* Cd3HgS3Te (space group P3m1): SCAN+rVV10 (remark: doubtful: it includes the strain energy of another functional's geometry) ΔEf -0.5 eV per atom
* IrPdGeSi (space group Pmn21): DFT-HSE06 ΔEf -0.7 eV per atom
* Hg2MgSeTe2 (space group Cm, no. 8): r²SCAN+rVV10 ΔEf -0.5 eV per atom
* FrCu3S2 (space group P-3m1, no. 164): DFT-PBEsol ΔEf -0.5 eV per atom
* Ga2Se3S2 (space group Cm, no. 8): MACE-MPA-0+D3(BJ) (machine-learned potential) ΔEf -0.4 eV per atom
* HfZr3Pd2 (space group P4mm, no. 99): DFT-HSE06 ΔEf -0.6 eV per atom
* wurtzite HgSe: PET-OMAD-S (machine-learned potential) ΔEf -0.2 eV per atom [lab value: HgSe (α, F-43m): formation enthalpy = -58 kJ/mol (298 K, average of high-temperature measurements, third law vapour pressure)]
* NbOI2 (space group C2): rVV10 ΔEf -1.6 eV per atom
* Nb6PtGa (space group Pm-3, no. 200): OFR2 ΔEf -0.3 eV per atom
* Gd3KNa2S6 (space group C2/m, no. 12): DFT-PBEsol ΔEf -1.9 eV per atom
* CoCuAg8 (space group Cmmm, no. 65): DFT-HSE06 (remark: not the ground state) ΔEf 0.0 eV per atom
* Ti2AgNiAl2 (space group P-6m2, no. 187): OFR2 ΔEf -0.3 eV per atom